PBEsol run on B1 Co9 Fe3 Si3 (I4mm, no. 107) finished: phonon-limited electrical resistivity at 300 K in the lowest-resistivity direction = 13.60 μΩ·cm, mean current spin polarization ⟨P⟩ (e-ph scattering only) = 98 %, unsigned mean current spin polarisation with phonon scattering alone = 98 %, highest spin polarisation of the phonon-limited conductivity along any direction = 99 %
r2SCAN+rVV10 run on Bi2 In1 (P6/mmm, no. 191) finished: volume = 30.5 Å3/atom
r2SCAN+rVV10 run on Al1 Hf3 S6 (I4_1/amd, no. 141) finished: B0 = 87 GPa
r2SCAN+rVV10 run on Ba1 In2 O4 (P2_1/c, no. 14) finished: modulus of elasticity in shear = 49 GPa, Young's modulus = 130 GPa
PBEsol run on Fe8 Sn1 (R-3, no. 148) finished: phonon-limited electrical resistivity at 300 K in the lowest-resistivity direction = 14.20 μΩ·cm, mean current spin polarization ⟨P⟩ (e-ph scattering only) = 84 %, unsigned mean current spin polarisation with phonon scattering alone = 84 %, highest spin polarisation of the phonon-limited conductivity along any direction = 85 %
r2SCAN run on Cr2 Ga3 O12 Y3 (Ia-3d, no. 230) finished: computed Eg = 3.04 eV
HSE06, with r2SCAN's spin-orbit correction run on As1 Br2 Ga1 Hg1 (Fddd, no. 70), wavelength: 355, thickness: 2000, diameter: 80, bias: 5, gap: HSE06, bands: semilocal finished: computed band gap energy Eg of the photodiode material = 2.29 eV
rev-vdW-DF2 run on InGe2Te4 (R-3m) finished: magnetization M = 0.00 μB/atom
Boltzmann equation in PET-OMat, on a structure that the potential relaxed and DFT didn't run on Ba4 Ni3 O9 (P321, no. 150), temperature: 300 finished: mean phonon thermal conductivity κph at 300 K from the Peierls-Boltzmann equation with a learned interatomic potential = 1.17 W/(m·K), lattice contribution to the thermal conductivity at 300 K, maximum over all directions (Boltzmann transport, machine-learnt potential) = 1.64 W/(m·K), κL along the lowest-κ direction at 300 K (MLIP, BTE) = 0.94 W/(m·K), κL anisotropy (max/min) at 300 K from the phonon BTE with an ML potential = 1.74, orientation-averaged phonon thermal conductivity at 300 K excluding phonon-isotope scattering (BTE with MLIP force constants) = 1.18 W/(m·K), mean relative phonon linewidth at 300 K (BTE, machine-learning potential) = 7.58 %
derived from displacements and Berry phases for the dielectric response (r2SCAN+U) run on F4 Fe1 Tl1 (P2_1/m, no. 11) finished: lowest polar phonon frequency = 45 1/cm
HSE06 run on Cd1 In1 Sb1 Te1 (R3m, no. 160) finished: computed Eg = 0.73 eV
r2SCAN run on Be3GeS5 (C2221) finished: B0 = 72 GPa